DFT results

Q: What does r²SCAN give for the (110) surface plane of In2Ir (Fm-3m) (t_film = 4.5 Å)?
A: The mean distance to the nearest neighbour is 2.645 Å, the distance between the film's outermost nuclei is 2.341 Å and the shortest distance between two atoms is 2.645 Å.

Task: estimate the EAM (force field) result for Cu2Pd7 (C2/m).
Answer: bulk modulus 180 GPa

Q: What does GGA-PBEsol give for ordered Zr0.2Ti0.8Fe (P4/mmm)?
A: The elastic constant C33 is 375.1 GPa, the elastic constant C44 is 66.70 GPa, the Poisson's ratio (Hill average) is 0.308, the longitudinal speed of sound in a polycrystal is 6.664 km/s, the transverse speed of sound in a polycrystal is 3.510 km/s and the elastic Debye temperature is 497.4 K.

Task: estimate the r²SCAN result for a neutral Sr-on-Zn antisite (4-fold site) in Sr2Zn3Ga4Ge (P-4m2) (30-atom cell).
Answer: mean outward shift of the defect site's first shell of neighbours 0.324 Å and largest shift of a host atom 0.355 Å

Q: What does GAM give for the neutral chlorine self-interstitial (Cl_i) in CrCdTlCl6 (P312) (27-atom cell, μ_i = μ_i(pure element)) (remark: doubtful: it includes the strain energy of another functional's geometry)?
A: The formation energy is 1.25 eV.

Task: estimate the r²SCAN result for ordered Ta8Al0.5Ga0.5 (C2/m).
Answer: calculated band gap 0.00 eV

Task: estimate the vdW-DF2 result for a substitutional phosphorus impurity at the selenium site (P_Se) (next to 3 Cd and 1 Mg) in Cd5MgS2Se4 (R3) (1 out of 8) (remark: doubtful: it includes the strain energy of another functional's geometry).
Answer: substitution energy 2.11 eV

Q: What does MS-B86bl give for a substitutional bismuth impurity at the antimony site (Bi_Sb) in ordered In0.5Al0.5P0.5Sb0.5 (P3m1) (5.56% Bi doping)?
A: The density of states within about 0.4 eV of the Fermi level is 0.083 states/eV per atom.